## Mo₈WTa₃ (space group Immm)
r²SCAN results
interband ε2 (3 eV): 25
interband ε2 (5 eV): 21

## ZnCo₂Ti₃ (space group P4/mmm)
r²SCAN results
interband ε2 (3 eV): 24
interband ε2 (5 eV): 8.4